Computed values

Cu2ZnSiS2Se2 in Fmm2, orthorhombic by DFT-PBEsol -> volume 19.1 A^3/atom
ordered K2S0.5Se0.5 in R-3m, rhombohedral by DFT-PBEsol (remark: without LO-TO splitting) -> top zone-centre optical mode 177 cm⁻¹
rhombohedral Sb2Te3 in R-3m, +1.2% shear strain between [1-100] and [11-20] by r²SCAN+D3(BJ) -> lowest optical phonon frequency at Γ (imaginary shown as negative) 47.31 cm⁻¹
InAl4PAs4 in R3m by GW (G0W0@r²SCAN) -> calculated minimum direct energy gap 1.956 eV
Ti4CN2 in I4/mmm, tetragonal, keeping the Hf4CN2 lattice by rev-vdW-DF2 -> DOS within ~0.2 eV of EF 0.749 states/eV per atom
SnSiS4 in I-4 by DFT (r2SCAN) -> calculated bandgap energy 2.73 eV
Y3Sc2InN6 in C2/m, monoclinic, uniaxial strain ∥ [010]: +3.6% by DFT-PBEsol -> volume 13.3 A^3/atom
Ca2HFCl2 in P-4m2, tetragonal by optPBE-vdW -> calculated bandgap energy 4.36 eV